r2SCAN meta-GGA run on hexagonal MgHfZn₂ in #194 finished: net magnetization = 0.0 Bohr magnetons per atom
r²SCAN+rVV10 run on rhombohedral Ga₂AlSbTe₆ in #166 finished: net magnetization = 0.0 Bohr magnetons per atom
r²SCAN+rVV10 run on hexagonal BiIrO₃ in #182 finished: net magnetization = 0.0 Bohr magnetons per atom
r2SCAN meta-GGA run on monoclinic SrZnSb₃ in #12 finished: net magnetization = 0.0 Bohr magnetons per atom
r2SCAN meta-GGA run on Sc3B4C in Cm finished: net magnetization = 0.0 Bohr magnetons per atom
DFT (PBEsol) run on cubic Sc₁₆MgIrGa₆Al₈ in #225 finished: net magnetization = 0.0 Bohr magnetons per atom
r²SCAN+rVV10 run on NiAs-type manganese(II) telluride finished: net magnetization = 0.0 Bohr magnetons per atom
r2SCAN meta-GGA run on cubic ScNi₂ in #227 finished: net magnetization = 0.0 Bohr magnetons per atom
r²SCAN+U run on monoclinic NiMnHTeO₆ in #4 finished: net magnetization = 0.0 Bohr magnetons per atom
r²SCAN+rVV10 run on VPt2Sb3 in P-6m2 finished: net magnetization = 0.0 Bohr magnetons per atom
r²SCAN+rVV10 run on trigonal lanthanum monofluoride in #150 (remark: the magnetic order is undecided) finished: net magnetization = 0.0 Bohr magnetons per atom
r2SCAN meta-GGA run on MgCu2-type YFe₂ finished: net magnetization = 1.2 Bohr magnetons per atom; vs lab value: saturation moment per atom = 0.967 μB (cubic, magnetization)
r2SCAN meta-GGA run on orthorhombic CsNa₂LaBi₂ in #59 finished: net magnetization = 0.0 Bohr magnetons per atom
r2SCAN meta-GGA run on Sc2B3 in I4/mmm finished: net magnetization = 0.0 Bohr magnetons per atom
r2SCAN meta-GGA run on tetragonal Sr₂Fe₃As₂O₂ in #139 finished: net magnetization = 0.0 Bohr magnetons per atom
r2SCAN meta-GGA run on trigonal Co₃RhBi₄ in #164 finished: net magnetization = 0.6 Bohr magnetons per atom